Computed values

Task: estimate the DFT-HSE06 result for Ru2CoNi2Al3 (11-20) (space group R3m) (4.1 Å slab) (remark: doubtful: it includes the strain energy of another functional's geometry).
Answer: surface energy σ 2.15 J/m²

Q: What does DFT-HSE06 give for Mn2Al (1 0 1) (space group I4/mmm) (10.5 Å slab) (remark: doubtful: it includes the strain energy of another functional's geometry)?
A: The surface energy σ is 2.96 J/m².

Task: estimate the DFT-r2SCAN result for AgGaOS (0 0 1) (space group P2_1/c) (11.6 Å slab) (remark: doubtful: it includes the strain energy of another functional's geometry).
Answer: surface energy σ 0.52 J/m²

Task: estimate the PET-MAD-S 1.6 (machine-learned potential) result for the (110) surface of RuPtP (space group F-43m) (7.8 Å film).
Answer: surface energy σ 1.86 J/m²

Q: What does DFT-PBEsol give for the (110) surface of Ti3Ru2 (space group P4/mmm) (8.6 Å film)?
A: The surface energy σ is 2.54 J/m².

Task: estimate the CHGNet 0.3.0 (machine-learned potential) result for the (10-11) surface of hcp Al (space group P63/mmc) (15.3 Å film).
Answer: surface energy σ 0.44 J/m²
Measurements on Al (Fm-3m) find a mean surface energy of 1.14 J/m² (at 23-32% of melting temperature, possibly oxidized surface, void annealing).

Q: What does SCAN give for Sr2HgAsSb (1 1 0) (space group Cmc2_1) (8.8 Å slab) (remark: doubtful: it includes the strain energy of another functional's geometry)?
A: The surface energy σ is 0.70 J/m².

Task: estimate the mBEEF result for HfPdNi (1 1 0) (space group I4mm) (11.6 Å slab) (remark: doubtful: it includes the strain energy of another functional's geometry).
Answer: surface energy σ 1.52 J/m²

Q: What does DFT-r2SCAN give for Ti3Nb2Al2 (0001) (space group R-3m) (13.3 Å slab)?
A: The surface energy σ is 2.53 J/m².

Q: What does DFT-r2SCAN give for Mg3La4Y (1 1 0) (space group P4/mmm) (8.2 Å slab)?
A: The surface energy σ is 0.82 J/m².

Task: estimate the SevenNet-0 (machine-learned potential) result for MoNi2Cu (1 1 0) (space group P4/mmm) (3.7 Å slab).
Answer: surface energy σ 2.04 J/m²

Task: estimate the EAM (force field) result for Ag3Cu2 (1 0 1) (space group P4/mmm) (11.1 Å slab).
Answer: surface energy σ 1.14 J/m²

Task: estimate the DFT-r2SCAN result for the (010) surface of YAsS (space group Pnma) (9.4 Å film).
Answer: surface energy σ 1.31 J/m²

Q: What does PET-OMAD-S (machine-learned potential) give for Ti3Pd4 (0 0 1) (space group I4/mmm) (10.2 Å slab)?
A: The surface energy σ is 2.31 J/m².

Q: What does DFT-PBEsol give for Pd (0001) (space group R-3m) (6.8 Å slab)?
A: The surface energy σ is 1.64 J/m².
In the lab, Pd (fcc, Fm-3m) shows a mean surface energy of 2.1 J/m².

Task: estimate the DFT-HSE06 result for BeCuGaSe3 (0 1 0) (space group Cm) (5.7 Å slab).
Answer: surface energy σ 0.41 J/m²

Q: What does DFT-PBEsol give for the (001) surface of TiTa2W4 (space group C2/m) (7.1 Å film)?
A: The surface energy σ is 3.77 J/m².

Q: What does r2SCAN+rVV10 give for Rh7Co2 (10-10) (space group P-31m) (7.9 Å slab) (remark: not the ground state)?
A: The surface energy σ is 2.73 J/m².

Task: estimate the DFT-PBEsol result for CsIBr2 (10-10) (space group R-3m) (7.4 Å slab).
Answer: surface energy σ 0.10 J/m²

Q: What does HISS give for Pd5Sn (1 0 0) (space group Cmmm) (8.0 Å slab) (remark: doubtful: it includes the strain energy of another functional's geometry)?
A: The surface energy σ is 1.36 J/m².

Q: What does WC give for SrPtH4 (0 0 1) (space group Immm) (14.0 Å slab) (remark: doubtful: it includes the strain energy of another functional's geometry)?
A: The surface energy σ is 0.27 J/m².

Q: What does DFT-PBEsol give for V3WAl2C2 (11-20) (space group P3m1) (5.8 Å slab)?
A: The surface energy σ is 3.11 J/m².

Task: estimate the DFT-r2SCAN result for Zn2CdO3 (1 1 0) (space group Cmc2_1) (10.1 Å slab).
Answer: surface energy σ 1.07 J/m²

Q: What does DFT-HSE06 give for Ba2IrO3 (1 0 0) (space group Immm) (7.7 Å slab) (remark: doubtful: it includes the strain energy of another functional's geometry)?
A: The surface energy σ is 1.07 J/m².

Q: What does SevenNet-l3i5 (machine-learned potential) give for Hf2Ni2Sn (1 0 0) (space group P4_2/mnm) (10.5 Å slab)?
A: The surface energy σ is 1.31 J/m².

Task: estimate the DFT-r2SCAN result for the (010) surface of InAlN2 (space group Pna21) (16.6 Å film).
Answer: surface energy σ 1.96 J/m²

Q: What does AM05 give for BaScAu (1 0 0) (space group P4/nmm) (12.0 Å slab) (remark: doubtful: it includes the strain energy of another functional's geometry)?
A: The surface energy σ is 0.95 J/m².

Task: estimate the DFT-r2SCAN result for the (010) surface of WInO4 (space group P21/c) (7.2 Å film).
Answer: surface energy σ 1.04 J/m²

Q: What does DFT-PBEsol give for the (10-10) surface of CaCuAs (space group P-62m) (5.8 Å film)?
A: The surface energy σ is 1.12 J/m².

Task: estimate the rev-vdW-DF2 result for Ti2Pt (1 0 0) (space group I4/mmm) (11.0 Å slab) (remark: doubtful: it includes the strain energy of another functional's geometry).
Answer: surface energy σ 2.49 J/m²

Task: estimate the DFT-PBEsol result for Ni6Zn2C (1 1 1) (space group Fm-3m) (16.6 Å slab).
Answer: surface energy σ 2.22 J/m²

Q: What does DFT-HSE06 give for the (11-20) surface of LaRhCuZn (space group R3m) (6.4 Å film) (remark: doubtful: it includes the strain energy of another functional's geometry)?
A: The surface energy σ is 1.10 J/m².